Simulation summary

O vacancy with added F near the interface of SiO2 on the polar faces of 4H-SiC (model 3), 0.8 Å into the amorphous SiO2 from interface 1, the Si face, (0001), of 4H-SiC against SiO2; DFT-HSE06 (remark: one site in one model; the passivant doesn't stay bonded at the defect); total spin moment in charge state -1 0.00 μ_B; shortest interatomic distance from the F atom to a bonded neighbour, Si, charge state -1 1.639 angstrom; Q(F) from IAO analysis, charge state -1 -0.55 e
rs-GaN with 4.17 cation% Li and 4.17 cation% Ta, stress-free, one quasi-random Ga44Li2Ta2N48 cell; HSE06 on r2SCAN+rVV10 geometries (remark: this method missed its lab check); calculated energy gap (counting any defect levels) 2.07 eV
InGaZnO4 (indium gallium zinc oxide) (P2/m), Sn_In–Zn_Ga center, with its cations ordered, on the In site with 6 O neighbours at a mean 2.19 Å, net spin 1 μB at charge +1 and 0 μB at charge 0; DFT-HSE06 (remark: from an extrapolated curve; such values missed their lab check); Franck–Condon shift d_FC in charge state +1, from the geometry of charge state 0 0.75 eV; S_HR in charge state +1, from the geometry of charge state 0 22
net deposition reaction WF6 (g) + 3⁄2 SiH2I2 (g) -> W (s) + 3⁄2 SiF4 (g) + 3 HI (g); CCSD(T) with measured sublimation enthalpies; ΔH_298K for the reaction -4.54 eV